β-silicon carbide, O on the C site complexed with O on the C site by DFT (r2SCAN) => ε(4+/2+) − Ev 0.34 eV
Ca2Ge7O16 (P-4b2), Ca vacancy by r2SCAN with HSE06 band edges (remark: further charges may be stable) => ε(1-/2-) − Ev 2.01 eV, Ec − ε(1-/2-) 3.04 eV
Sn1−xCx (x = 0.033) (Fd-3m), disordered solid solution by DFT (r2SCAN) => average first-neighbour Sn–Sn interatomic distance 2.84 angstrom, average Sn–C nearest-neighbor distance 2.31 angstrom
Ag2Mg4Sr (100) (P42/mnm), top layer half a layer of Sr, then Mg by DFT (r2SCAN) => out-of-plane displacement of outer strontium atoms (positive away from the slab centre) -0.27 angstrom
beta-tantalum oxynitride (P21/c), Ta vacancy by hybrid DFT (HSE06) (remark: further charges may be stable) => ε(3+/1+) − Ev 1.42 eV, Ec − ε(3+/1+) 1.73 eV, ε(1+/5-) − Ev 2.07 eV, Ec − ε(1+/5-) 1.08 eV
AgLaSrSe2S (Cmcm), Zr on the La site, at the chemical potential limit most favorable to the defect by r2SCAN+rVV10 with HSE06 band edges (remark: further charges may be stable) => ΔEf(q = +1) with the Fermi energy at the VBM -0.07 eV, ΔEf(q = 0) with the Fermi energy at the VBM 1.64 eV, ΔEf(q = -1) with the Fermi energy at the VBM 4.38 eV
tetragonal zircon BiVO4 (I41/amd), F on O's site, in the growth that favours it most by r2SCAN with HSE06 band edges (remark: further charges may be stable) => formation energy with the Fermi level at midgap 0.01 eV
yttrium oxytungstate (P212121), Mg on the Y site, 4a (0.02, 0.1, 0.47) by r2SCAN with HSE06 band edges => number of unpaired electrons in the +1 charge state 0.00, number of unpaired electrons in the 0 charge state 1, number of unpaired electrons in the -1 charge state 0.00
Sn3In3Y10 (0001) (P-62m), top layer Y3Sn3, then 2 Y and, on the other side, top layer 2 Y, then Y3In3 by DFT (r2SCAN) => surface energy averaged over both terminations 1.03 J/m², mean direction-averaged surface stress (tensile positive) 0.1 N/m
NbHf3C2N2 (01-18) (R-3m), top layer NbHf3C2N2, then NbHf3C2N2 by DFT (r2SCAN) => out-of-plane displacement of outer hafnium atoms (positive away from the slab centre) -0.10 angstrom, out-of-plane displacement of outer nitrogen atoms (positive away from the slab centre) 0.00 angstrom, out-of-plane displacement of outer carbon atoms (positive away from the slab centre) 0.05 angstrom, out-of-plane displacement of outer niobium atoms (positive away from the slab centre) -0.16 angstrom
K2GeI6O18 (R-3), hole self-trapping by DFT (r2SCAN) => self-trapping energy 0.50 eV, level position above the VBM 2.01 eV, lattice distortion energy 1.51 eV
diamond cubic silicon (Fd-3m), substitutional Sb complexed with substitutional In by hybrid DFT (HSE06) => complex binding energy (In(Si)′ + Sb(Si)• → (In(Si)–Sb(Si))×, energy released on pairing) 0.60 eV
ZrCuKSe3 (Cmcm), Mg on the Cu site by hybrid DFT (HSE06) => ε(1+/0) − Ev 1.01 eV, Ec − ε(1+/0) 0.00 eV
B11 TiAg (P4/nmm), (101) surface, ending in Ag over Ti by DFT (r2SCAN) => E_vac − EF 4.14 eV
Nb5S8 (C2/m) by r2SCAN+rVV10 => lattice strain on going from bulk to free-standing monolayer 0.0 %, centre-to-centre layer separation in the crystal 12.39 angstrom, shortest interlayer contact 3.44 angstrom
MoIn6O12 (R-3), N on the O site, crystallographic site 18f, atomic coordinates (0.02, 0.18, 0.88) by hybrid DFT (HSE06) (remark: further charges may be stable) => ε(3+/1-) − Ev 2.14 eV, Ec − ε(3+/1-) 1.53 eV